DFT results

| formula | symmetry | theory | remark | result | expt. |
|---|---|---|---|---|---|
| Gd2Cr15Fe2 intermetallic | R-3m | PBE+U | - | formation energy from the elements 0.28 eV per atom | - |
| potassium antimony hexafluoride | R-3 | DFT-PBEsol | - | density 3.645 g/cm^3; ⟨dNN⟩ 2.030 Å; cell parameter a 7.574 Å; unit-cell edge length c 7.562 Å; mean distance between the antimony site and the 6 closest atoms 1.907 Å | KSbF6 (cubic, Ia-3): density 3.457 g/cm³ |
| vanadium tantalum boride (VTa3B4) | Pmm2 | DFT-PBEsol | - | near-Fermi-level density of states (DOS, window half-width ≈ 0.2 eV) 0.240 states/eV per atom | - |
| Ta2Pd2AlIn intermetallic | P-4m2 | DFT (LDA) | doubtful: the gap is so narrow that the bands may be inverted | directionally averaged hole effective mass (harmonic mean) 0.141 mₑ | - |